[r2SCAN] KAg2CuSe2 (space group C2/m): minimum Cu–Se interatomic distance = 2.41 Å, minimum Ag–Se interatomic distance = 2.60 Å, minimum K–Se interatomic distance = 3.34 Å
[r2SCAN] MoCrPt6 (space group P4/mmm): minimum Mo–Pt interatomic distance = 2.75 Å, smallest platinum–platinum separation d_min = 2.75 Å, minimum Cr–Pt interatomic distance = 2.77 Å